Simulation summary

formula & system & functional & remark & result \\
\hline
amorphous HfO2 slab terminated by 6.7 F per nm² & reaction [C2H6N]* + MoO2Cl2 → Cl* + [C2H6N]MoO2Cl at a full inhibitor layer of (dimethylamino)trimethylsilane (bound by SiMe3(NMe2) + F* → C2H6N* + SiC3H9F; 2.5 per nm²), 1.19 nm² cell, gas at 10 Pa & transition-state theory on HSE06-D3(BJ)//r2SCAN+rVV10 & not checked against measurements; from a constrained structure, not a true saddle; one patch of a glass that a learned potential made; the slab has a lower form; with estimated vibrations & log₁₀ of the net reaction rate per surface site (s⁻¹) at 250 °C, side reactions ignored -0.4; log₁₀ of the net reaction rate per surface site (s⁻¹) at 400 °C, side reactions ignored -0.5; log₁₀ of the net reaction rate per surface site (s⁻¹) at 550 °C, side reactions ignored -0.5 \\
bare TiN(100) & reaction [C2H2N3]* + Mo(CO)6 → [C2H2N3]Mo(CO)5* + CO at a full inhibitor layer of 1,2,4-triazole (bound by triazole → C2H2N3* + ½ H2; 5.6 per nm²), 1.78 nm² cell, gas at 10 Pa & transition-state theory on optB88-vdW//r2SCAN+rVV10 & not checked against measurements; from a constrained structure, not a true saddle; with estimated vibrations & log₁₀ of the net reaction rate per surface site (s⁻¹) at 150 °C, side reactions ignored -7.1; log₁₀ of the net reaction rate per surface site (s⁻¹) at 250 °C, side reactions ignored -6.2; log₁₀ of the net reaction rate per surface site (s⁻¹) at 350 °C, side reactions ignored -5.5 \\
bare W(110) surface & reaction Hf(NEtMe)4 → C12H31HfN4* + H* (by C-H scission; Hf(NEtMe)4 = tetrakis(ethylmethylamido)hafnium) at a full inhibitor layer of butanethiol (bound by BuSH → C4H9S* + ½ H2; 6.1 per nm²), less one molecule per cell,, 1.48 nm² cell, gas at 10 Pa & transition-state theory on r2SCAN+rVV10 & not checked against measurements; a higher saddle may lie on the way; assumes that the H is carried off; the reference layer relaxed to a lower form; with estimated vibrations & log₁₀ of the net reaction rate per surface site (s⁻¹) at 150 °C, side reactions ignored -25.1; log₁₀ of the net reaction rate per surface site (s⁻¹) at 250 °C, side reactions ignored -21.7; log₁₀ of the net reaction rate per surface site (s⁻¹) at 350 °C, side reactions ignored -19.4 \\
bare Cu(111) surface & reaction HfCl4 → HfCl3* + Cl* at a full inhibitor layer of phenol (bound by phenol → C6H5O* + ½ H2; 4.7 per nm²), less one molecule per cell,, 1.48 nm² cell, gas at 10 Pa & transition-state theory on rev-vdW-DF2//r2SCAN+rVV10 & not checked against measurements; from a constrained structure, not a true saddle; the inhibitors move aside, over an unknown barrier; the product can fall back, so it assumes a further step that takes 1 s; with estimated vibrations & log₁₀ of the net reaction rate per surface site (s⁻¹) at 150 °C, side reactions ignored -14.4; log₁₀ of the net reaction rate per surface site (s⁻¹) at 250 °C, side reactions ignored -13.9; log₁₀ of the net reaction rate per surface site (s⁻¹) at 350 °C, side reactions ignored -13.6 \\
(101) face of α-cristobalite (SiO2) bearing 4.9 OCH3 groups per square nanometer & reaction C-H* + RuO4 → C-(RuO4·H)*, 1.63 nm² cell, gas at 10 Pa & transition-state theory on HSE06-D3(BJ)//r2SCAN+rVV10 & r2SCAN+rVV10 missed its lab check on sticking probabilities; its electronic state is in doubt & log₁₀ of the net reaction rate per surface site (s⁻¹) at 150 °C, side reactions ignored -5.0; log₁₀ of the net reaction rate per surface site (s⁻¹) at 250 °C, side reactions ignored -4.2; log₁₀ of the net reaction rate per surface site (s⁻¹) at 350 °C, side reactions ignored -3.5; log₁₀ of the net reaction rate per surface site (s⁻¹) at 450 °C, side reactions ignored -3.1 \\
bare Ru(0001) surface & reaction [C8H17S]* + Ru(tmm)(CO)3 → [C8H17S]Ru(tmm)(CO)2* + CO (Ru(tmm)(CO)3 = tricarbonyl(trimethylenemethane)ruthenium) at a full inhibitor layer of 1-octanethiol (bound by OctSH → C8H17S* + ½ H2; 5.7 per nm²), less one molecule per cell,, 1.57 nm² cell, gas at 10 Pa & transition-state theory on rev-vdW-DF2//r2SCAN+rVV10 & not checked against measurements; from a constrained structure, not a true saddle; the reference layer relaxed to a lower form; the top may be a constrained point on the way into the layer; with estimated vibrations & log₁₀ of the net reaction rate per surface site (s⁻¹) at 150 °C, side reactions ignored -15.9; log₁₀ of the net reaction rate per surface site (s⁻¹) at 250 °C, side reactions ignored -13.2; log₁₀ of the net reaction rate per surface site (s⁻¹) at 350 °C, side reactions ignored -11.3 \\